Computed values

At the DFT-r2SCAN level, SrPd2As2 (No. 69) shows a volume of 19.9 Å³ per atom.

At the vdW-DF level, BaSbAs (No. 38) (at 3 GPa) shows a volume of 32.7 Å³ per atom.